crystal & symmetry & case & method & lowest optical phonon at the zone centre (negative if imaginary) [cm⁻¹] \\
\hline
BiO2ScTe & I4mm & -2% (110) biaxial strain & PBEsol & 59.67 \\
delafossite CuO2Y & R-3m & [0001] axis strained uniaxially by +1% & SevenNet-0 (machine-learned potential) & 118.6 \\